Calculated properties

We ran HISS on IrRhGe₂ (iridium rhodium germanide) (space group Pmc2₁) (SL with (m, n) = (1, 1)) and found that its electronic DOS in a window of about ±0.4 eV centered on the Fermi energy is 0.359 states/eV per atom.